DFT results

VHf3S4Te4 (P3m1), +1.2% shear strain between [11-20] and [0001]
functional: rVV10
density of states N(E) averaged over approximately E_F ± 0.4 eV: 0.417 states/eV per atom
spin polarisation near the Fermi level: 35.41 %
highest spin moment of any atom: 1.384 μ_B
E_strain: 0.083 meV/atom
tangential stress: 0.083 GPa

Mg2Cd5Te7 (R3m)
functional: HSE06
computed minimum vertical band gap: 1.857 eV

RbNaPo (P4/nmm)
functional: vdW-DF-cx
formation enthalpy: -1.0 eV per atom

C6H5BrN2 (P-1), at 4 GPa
functional: HSE06+D3
volume per atom: 10 Å³/atom

Cu2HgSnS2Se2 (C2)
functional: optPBE-vdW
remark: doubtful: it includes the strain energy of another functional's geometry
E − E(Fmm2 ordering): 1.090 meV/atom

SnCd2HgS4 (I-42m)
functional: LDA
formation enthalpy: -0.4 eV per atom

LuAu2 (P6/mmm)
functional: HSE06
remark: without LO-TO splitting
highest optical phonon frequency at Γ: 152 cm⁻¹

RuCoAl2 (P4/mmm), on the lattice of FeCoAl2
functional: r2SCAN
density of states N(E) averaged over approximately E_F ± 0.2 eV: 0.494 states/eV per atom
average band velocity magnitude at E_F: 4.904 10⁵ m/s
highest spin moment of any atom: 0.001 μ_B

HfZr2Pd4As4 (Pm)
functional: HSE06
remark: doubtful: the average over energy may be far from the value at the Fermi level itself, and can even change the other way
density of states N(E) averaged over approximately E_F ± 0.4 eV: 0.117 states/eV per atom

RbLiSiF6 (P312)
functional: GW (G0W0@PBEsol)
computed minimum vertical band gap: 11.46 eV

SrAg2GeS3Se (P2_1)
functional: r2SCAN
harmonic average of the effective mass of holes over crystal directions: 0.417 mₑ
E − E(P1 ordering): -0.672 meV/atom

CuAlTe2 (I-42d), -1.5% uniaxial strain along [001]
functional: r2SCAN
harmonic average of the effective mass of holes over crystal directions: 0.313 mₑ
E_strain: 0.906 meV/atom
stress along the uniaxial loading direction (positive for tension): -0.695 GPa